Calculated properties

Sr3Fe2O5Br2 (I4/mmm, No. 139); r2SCAN linear response, mean field; mean-field Néel temperature by linear response: 1156 K
Rb2NiPdF6 (P4/mmm), transition: Néel; r2SCAN linear response, mean field; mean-field Néel temperature by linear response: 718 K
Co2PtS3 (P-4m2), transition: Néel; PBE+U linear response, mean field; mean-field Néel temperature by linear response: 317 K
Li2PbOs2O7 (I4/mmm, No. 139); r2SCAN linear response, mean field; mean-field Néel temperature by linear response: 984 K